Calculated properties

monoclinic (P21/c) Hf0.5Zr0.5O2 with Ce on 6.25% of the cation sites, clamped to the polar phase's (001) plane at -2% biaxial strain, in its own lowest orientation, one quasi-random Hf15Zr15Ce2O64 cell / r2SCAN+rVV10 / effective coordination number of oxygen: 3.4 / average bond distance of O to its bonded neighbors: 2.123 Å
tetragonal polymorph of ZrO2 (P42/nmc) with 12.5% of its cation sites taken by Y and 12.5% by Ta, σ = 0, single SQS configuration, Zr24Y4Ta4O64 / r2SCAN+rVV10 / effective coordination number of oxygen: 3.2 / average bond distance of O to its bonded neighbors: 2.138 Å
monoclinic Hf0.5Zr0.5O2, space group P21/c, doped with magnesium (3.12% of cation sites) and containing 1.56% compensating oxygen vacancies, film constrained in plane to the (111) net of the polar phase, biaxially strained by +1%, own lowest-energy orientation, alloy modeled by one Zr16Hf15MgO63 SQS / r2SCAN+rVV10 / effective coordination number of oxygen: 3.4 / average bond distance of O to its bonded neighbors: 2.121 Å
antipolar orthorhombic (Pbca) Hf0.5Zr0.5O2 where Y occupies 6.25% of the cation sites and the O sublattice has 1.56% compensating and 1.56% uncompensated vacancies, σ = 0, single SQS configuration, Hf15Zr15Y2O62 / r2SCAN+rVV10 / effective coordination number of oxygen: 3.4 / average bond distance of O to its bonded neighbors: 2.141 Å
tetragonal P42/nmc phase of ZrO2 with Ga (3.12% of cation sites) and Sc (3.12% of cation sites), charge-balanced by vacancies on 1.56% of the O sublattice, σ = 0, single SQS configuration, Zr30GaScO63 / r2SCAN+rVV10 / effective coordination number of oxygen: 3.3 / average bond distance of O to its bonded neighbors: 2.145 Å
antipolar orthorhombic (Pbca) Hf0.5Zr0.5O2 doped with 3.12 cat.% Ca, charge-compensated by oxygen vacancies on 1.56% of the O sites, film constrained in plane to the (111) net of the polar phase, biaxially strained by -1%, own lowest-energy orientation, alloy modeled by one Zr16Hf15CaO63 SQS / r2SCAN+rVV10 / effective coordination number of oxygen: 3.4 / average bond distance of O to its bonded neighbors: 2.134 Å
polar orthorhombic (Pca21) Hf0.5Zr0.5O2 with Lu on 6.25% of the cation sites and compensating vacancies on 1.56% of the O sites, (111) epitaxial film, -2% biaxial strain, alloy modeled by one Hf15Zr15Lu2O63 SQS / r2SCAN+rVV10 / effective coordination number of oxygen: 3.4 / average bond distance of O to its bonded neighbors: 2.125 Å
t-phase Hf0.5Zr0.5O2 (P42/nmc) with 6.25% Y (cation-site basis) and 1.56% compensating O vacancies (O-site basis), film constrained in plane to the (001) net of the polar phase, biaxially strained by +3%, own lowest-energy orientation, alloy modeled by one Hf15Zr15Y2O63 SQS / r2SCAN+rVV10 (remark: the tetragonal cell is distorted, and is tetragonal only on average) / effective coordination number of oxygen: 3.1 / average bond distance of O to its bonded neighbors: 2.131 Å
orthorhombic antipolar Hf0.5Zr0.5O2 (space group No. 61, Pbca) containing germanium on 6.25% of its cation sites, film constrained in plane to the (111) net of the polar phase, biaxially strained by -3%, own lowest-energy orientation, alloy modeled by one Hf15Zr15Ge2O64 SQS / r2SCAN+rVV10 / effective coordination number of oxygen: 3.3 / average bond distance of O to its bonded neighbors: 2.102 Å
t-phase Hf0.5Zr0.5O2 (P42/nmc) with 12.5% La (cation-site basis) and 3.12% compensating O vacancies (O-site basis), σ = 0, single SQS configuration, Hf14Zr14La4O62 / r2SCAN+rVV10 (remark: the tetragonal cell is distorted, and is tetragonal only on average) / effective coordination number of oxygen: 3.3 / average bond distance of O to its bonded neighbors: 2.162 Å
polar orthorhombic (Pca21) ZrO2 with In on 3.12% of the cation sites and Ta on 3.12% of the cation sites, σ = 0, single SQS configuration, Zr30InTaO64 / r2SCAN+rVV10 / effective coordination number of oxygen: 3.4 / average bond distance of O to its bonded neighbors: 2.142 Å
polar orthorhombic (Pca2_1) ZrO2, Y on 6.25% of cation sites, Ga on 6.25% of cation sites, compensating O vacancies on 3.12% of O sites, σ = 0, single SQS configuration, Zr28Y2Ga2O62 / r2SCAN+rVV10 / effective coordination number of oxygen: 3.3 / average bond distance of O to its bonded neighbors: 2.131 Å
nonpolar orthorhombic Pbcn polymorph of HfO2 at cation fractions of 12.5% Ga and 12.5% Nb, σ = 0, single SQS configuration, Hf24Ga4Nb4O64 / r2SCAN+rVV10 / effective coordination number of oxygen: 2.8 / average bond distance of O to its bonded neighbors: 2.050 Å
Sn-alloyed polar Pca2₁ Hf0.5Zr0.5O2 with Sn on 6.25% of cation sites, (001) epitaxial film, -2% biaxial strain, alloy modeled by one Hf15Zr15Sn2O64 SQS / r2SCAN+rVV10 / effective coordination number of oxygen: 3.4 / average bond distance of O to its bonded neighbors: 2.120 Å
polar orthorhombic (Pca21) Hf0.5Zr0.5O2 with Sr on 3.12% of the cation sites and compensating vacancies on 1.56% of the O sites, (111) epitaxial film, 0% biaxial strain, alloy modeled by one Zr16Hf15SrO63 SQS / r2SCAN+rVV10 / effective coordination number of oxygen: 3.4 / average bond distance of O to its bonded neighbors: 2.137 Å
tetragonal polymorph of HfO2 (P42/nmc) with 3.12% of its cation sites taken by Lu and 3.12% by Ta, σ = 0, single SQS configuration, Hf30LuTaO64 / r2SCAN+rVV10 / effective coordination number of oxygen: 3.3 / average bond distance of O to its bonded neighbors: 2.133 Å
Ti-alloyed polar Pca2₁ Hf0.5Zr0.5O2 with Ti on 6.25% of cation sites, film constrained in plane to the (001) net of the polar phase, biaxially strained by -2%, own lowest-energy orientation, alloy modeled by one Hf15Zr15Ti2O64 SQS / r2SCAN+rVV10 / effective coordination number of oxygen: 3.4 / average bond distance of O to its bonded neighbors: 2.124 Å
antipolar orthorhombic (Pbca) Hf0.5Zr0.5O2 doped with 6.25 cat.% Sc, charge-compensated by oxygen vacancies on 1.56% of the O sites, film constrained in plane to the (111) net of the polar phase, biaxially strained by +2%, own lowest-energy orientation, alloy modeled by one Hf15Zr15Sc2O63 SQS / r2SCAN+rVV10 / effective coordination number of oxygen: 3.4 / average bond distance of O to its bonded neighbors: 2.150 Å
tetragonal (P42/nmc) ZrO2 with Gd on 3.12% of the cation sites, Ga on 3.12% of the cation sites and compensating vacancies on 1.56% of the O sites, stress-free, one quasi-random Zr30GdGaO63 cell / r2SCAN+rVV10 / effective coordination number of oxygen: 3.3 / average bond distance of O to its bonded neighbors: 2.146 Å
monoclinic (P21/c) ZrO2 with La on 3.12% of the cation sites, Ga on 3.12% of the cation sites and compensating vacancies on 1.56% of the O sites, stress-free, one quasi-random Zr30LaGaO63 cell / r2SCAN+rVV10 / effective coordination number of oxygen: 3.4 / average bond distance of O to its bonded neighbors: 2.138 Å
polar orthorhombic (Pca2_1) ZrO2, Gd on 3.12% of cation sites, Sc on 3.12% of cation sites, compensating O vacancies on 1.56% of O sites, σ = 0, single SQS configuration, Zr30GdScO63 / r2SCAN+rVV10 / effective coordination number of oxygen: 3.4 / average bond distance of O to its bonded neighbors: 2.145 Å
antipolar orthorhombic (Pbca) Hf0.5Zr0.5O2 doped with 3.12 cat.% Sr, charge-compensated by oxygen vacancies on 1.56% of the O sites, σ = 0, single SQS configuration, Zr16Hf15SrO63 / r2SCAN+rVV10 / effective coordination number of oxygen: 3.4 / average bond distance of O to its bonded neighbors: 2.137 Å
Ge:Hf0.5Zr0.5O2 in the non-polar Pbcn phase, 3.12% Ge on cation sites, σ = 0, single SQS configuration, Zr16Hf15GeO64 / r2SCAN+rVV10 / effective coordination number of oxygen: 2.9 / average bond distance of O to its bonded neighbors: 2.080 Å
tetragonal P42/nmc phase of ZrO2 with Y (12.5% of cation sites) and Ti (6.25% of cation sites), charge-balanced by vacancies on 3.12% of the O sublattice, σ = 0, single SQS configuration, Zr26Y4Ti2O62 / r2SCAN+rVV10 / effective coordination number of oxygen: 3.4 / average bond distance of O to its bonded neighbors: 2.152 Å
tetragonal polymorph of HfO2 (P42/nmc) with 9.38% of its cation sites taken by Y and 9.38% by P, σ = 0, single SQS configuration, Hf26Y3P3O64 / r2SCAN+rVV10 (remark: the tetragonal cell is distorted, and is tetragonal only on average) / effective coordination number of oxygen: 2.8 / average bond distance of O to its bonded neighbors: 2.013 Å
tetragonal P42/nmc phase of ZrO2 with Gd (12.5% of cation sites) and Si (6.25% of cation sites), charge-balanced by vacancies on 3.12% of the O sublattice, σ = 0, single SQS configuration, Zr26Gd4Si2O62 / r2SCAN+rVV10 (remark: the tetragonal cell is distorted, and is tetragonal only on average) / effective coordination number of oxygen: 3.1 / average bond distance of O to its bonded neighbors: 2.098 Å
polar orthorhombic (Pca21) Hf0.5Zr0.5O2 with La on 6.25% of the cation sites and compensating vacancies on 1.56% of the O sites, film constrained in plane to the (111) net of the polar phase, biaxially strained by +1%, own lowest-energy orientation, alloy modeled by one Hf15Zr15La2O63 SQS / r2SCAN+rVV10 / effective coordination number of oxygen: 3.3 / average bond distance of O to its bonded neighbors: 2.147 Å
monoclinic Hf0.5Zr0.5O2, space group P21/c, doped with aluminum (6.25% of cation sites) and containing 1.56% compensating oxygen vacancies, film constrained in plane to the (111) net of the polar phase, biaxially strained by +1%, own lowest-energy orientation, alloy modeled by one Hf15Zr15Al2O63 SQS / r2SCAN+rVV10 (remark: the monoclinic phase is strongly distorted) / effective coordination number of oxygen: 3.1 / average bond distance of O to its bonded neighbors: 2.104 Å
polar orthorhombic (Pca21) ZrO2 with Sc on 3.12% of the cation sites and Ta on 3.12% of the cation sites, σ = 0, single SQS configuration, Zr30ScTaO64 / r2SCAN+rVV10 / effective coordination number of oxygen: 3.4 / average bond distance of O to its bonded neighbors: 2.140 Å
polar orthorhombic (Pca2_1) ZrO2, La on 6.25% of cation sites, Ti on 3.12% of cation sites, compensating O vacancies on 1.56% of O sites, σ = 0, single SQS configuration, Zr29La2TiO63 / r2SCAN+rVV10 / effective coordination number of oxygen: 3.3 / average bond distance of O to its bonded neighbors: 2.142 Å
antipolar orthorhombic (Pbca) Hf0.5Zr0.5O2 doped with 6.25 cat.% Ca, charge-compensated by oxygen vacancies on 3.12% of the O sites, σ = 0, single SQS configuration, Hf15Zr15Ca2O62 / r2SCAN+rVV10 / effective coordination number of oxygen: 3.4 / average bond distance of O to its bonded neighbors: 2.137 Å
polar orthorhombic (Pca21) Hf0.5Zr0.5O2 with Ga on 12.5% of the cation sites and compensating vacancies on 3.12% of the O sites, σ = 0, single SQS configuration, Hf14Zr14Ga4O62 / r2SCAN+rVV10 / effective coordination number of oxygen: 3.2 / average bond distance of O to its bonded neighbors: 2.102 Å